Computed values

free-standing (1̄11) slab of monoclinic (P21/c) HfO₂ with 6 cation layers, 2×1 cell, bare by r²SCAN+rVV10 (remark: not checked against measurements; the k-mesh can miss a band edge) → ionisation energy I (mean of top and bottom faces) 6.85 eV, χ (mean of both faces) 2.66 eV, calculated band gap (counting any surface states) 4.2 eV
substrate-free ZrO₂ film with a thickness of 6 cation layers, cut parallel to the (010) plane of the polar Pca21 crystal, polar axis c, 2×1 cell, bare by r²SCAN+rVV10 (remark: the same calculation in HSE06 missed its lab check; the k-mesh can miss a band edge) → ionisation potential from the bulk valence band maximum averaged over the two faces 8.29 eV